| Crystal | Symmetry | Case | measured | Method | Remark | Result |
|---|---|---|---|---|---|---|
| non-crystalline InGaZnO₄ formed by cooling at 3 kelvin per picosecond | - | In atom (with a share of the trapped electrons; neighbours O at 2.09, 2.18, 2.24 and 2.26 Å; nearest metal Zn at 2.82 Å; 4.88 Å from the defect) at interstitial H (charge -1; as a hydroxyl; nearest metals Ga at 2.4 Å, Ga at 2.5 Å, Zn at 2.5 Å, Ga at 2.8 Å and In at 2.8 Å) | - | r2SCAN ΔSCF | not checked against measurements; a learned potential made the glass; the structure isn't a minimum in HSE06; metals trap two of the electrons, and in HSE06 such forms are almost never as stable as charge +1; includes a lasting rearrangement of the glass; without the cell's charged background, about 0.2 eV higher per unit of positive charge | In 3d binding energy relative to the average for indium in the defect-free film -0.07 eV |
| monoclinic (P21/c) HfO2 with Fe on 18.8% of the cation sites and compensating vacancies on 4.69% of the O sites | - | stress-free, one quasi-random Hf26Fe6O61 cell | - | r2SCAN+rVV10 | not checked against measurements | calculated band gap E_g (counting any defect levels) 1.41 eV |
| the reaction CH2OH* → HCHO* + H* on Si-terminated NbSi2(10-12) | - | - | - | rev-vdW-DF2 | not checked against measurements; the surface itself rearranges | ΔE_rxn (species adsorbed separately) -0.67 eV |
| a free-standing (111) film of 5 cation layers cut from monoclinic (P21/c) HfO2 | - | with 3 HCl taken up on each face per 49 Å² cell | - | PBEsol on r2SCAN+rVV10 geometries | not checked against measurements | specific surface energy (mean of both faces, relative to the crystal and free HCl at 0 K) 0.09 J/m²; formation energy relative to monoclinic P21/c bulk and gas-phase HCl at 0 K 28.6 meV per cation; reaction energy per HCl taken up by the bare film (negative if exothermic) -1.321 eV |
| wurtzite AlN alloyed with Zn and Ti at 8.33% and 8.33% of the cation sites, respectively | - | (0001) film, equibiaxial strain -3%, one SQS realization, cell contents Al₄₀Zn₄Ti₄N₄₈ | - | r2SCAN+rVV10 | not checked against measurements | c-axis longitudinal acoustic velocity with piezoelectric stiffening 10.72 km s⁻¹ |
| formation of the OsOF⁺/O⁻ ion pair in electron collisions with free OsO₂F molecules | - | - | - | r2SCAN-D4//ωB97X-D3(BJ) | not checked against measurements; a ground state's spin is unsure | thermochemical reaction threshold ΔE(0 K) 14.60 eV |
| cubic Mo₃Si | Pm3̄n, no. 223 | interstitial O (Oᵢ) diffusion | - | r2SCAN meta-GGA | not checked against measurements | classical energy barrier to three-dimensional migration (no ZPE) 0.87 eV; migration energy for three-dimensional diffusion including zero-point energy 0.84 eV |
| amorphous In-Ga oxide (In:Ga = 1:1) | - | O atom (bonded to 2 In and 1 Ga; 3.40 Å from the defect) at interstitial H (charge +1; as a hydroxyl; nearest metals In at 2.7 Å, In at 2.7 Å, In at 2.7 Å, Ga at 3.0 Å and In at 3.3 Å) | - | LAK on r2SCAN geometries | such values missed their lab check; a learned potential made the glass | NQCC C_Q for ¹⁷O 5.04 MHz |
| diamond cubic Si | Fd-3m | interstitial Nb, in its lowest form at each charge | Si (Fd-3m): defect level above the valence band = 0.18 eV (single crystal, for Nb, double donor, interstitial, DLTS) | HSE06 hybrid DFT | the spin is unsure | double donor level (2+/+) above E_v 0.22 eV; pressure coefficient of ε(+2/+1) − E_V -16 meV/GPa; shift per unit pressure of the (+2/+1) trap depth measured from the conduction band edge, E_C − E_T -2 meV/GPa |
| gas-phase reaction Al(CH3CH(CH3)O)(CH3)2 + Si(OH)2(OSiH3)2 → Al(OSi(OH)(OSiH3)2)(CH3CH(CH3)O)(CH3) + CH4 | - | second reactant: a molecular model of a geminal silanol; surface modeled: silica | - | ωB97X-D3(BJ) | - | H-C bond length in the second product (bond formed by the reaction) 1.10 Å; Mayer's bond order for the new hydrogen-carbon bond in the second-listed product 1.00 |
| cubic La₃Pt₃Bi₄ | I4̄3d, no. 220 | relaxed using the r2SCAN functional | - | r2SCAN + SOC | without dispersion, so weakly bound layers or chains may lie too far apart | areal ballistic conductance for transport normal to the (001) plane 0.136 ×10¹⁵ S/m²; areal ballistic conductance for transport normal to the (110) plane 0.134 ×10¹⁵ S/m²; areal ballistic conductance for transport normal to the (111) plane 0.137 ×10¹⁵ S/m² |
| δ-ZnCl2(100) | - | reaction Zn* + N2H4(g) → Zn(N2H4)* at a top Zn atom (originally bonded to 4 Cl), 1.82 nm² cell | - | HSE06-D3(BJ)//r2SCAN+rVV10 | not checked against measurements | ΔE_rxn for the ligand-uptake step -0.82 eV |
| reaction Si2H6* → 2 SiH3* on Si-terminated CoSi2(111) precovered with 1.8 PF3 per nm² | - | slab cell with a surface area of 1.12 nm² | - | optB88-vdW//rev-vdW-DF2 | not checked against measurements | ΔE_rxn (species adsorbed separately) -1.10 eV |
| gaseous GeF3(OH) | - | name: trifluoro(hydroxy)germane | - | ωB97M-V//ωB97X-D3(BJ) | - | ΔE_relax (cation, neutral geometry → cation geometry) -0.99 eV |
| zinc-blende SiGe | - | pair made of a Ga atom occupying a Si lattice site and a Si vacancy, atomically ordered alloy, net magnetization 0 μB/cell (q = -1), 1 μB/cell (q = -2) | - | HISS | the same atoms are lower as another defect; the spin is unsure; the pair isn't bound at some charges; this method missed its lab check | double acceptor level (-/2-) above E_v 0.84 eV; double acceptor level (-/2-) below E_c 0.51 eV |
| gas-phase reaction GaMe2(NEt2) → GaMe2 + NEt2 | - | - | - | a collision-limit estimate on r2SCAN-D4//PBE0-D3(BJ) | not checked against measurements | upper bound on log10(k∞/s⁻¹) at 200 °C -13.9; upper bound on log10(k∞/s⁻¹) at 300 °C -8.0; upper bound on log10(k∞/s⁻¹) at 400 °C -3.9 |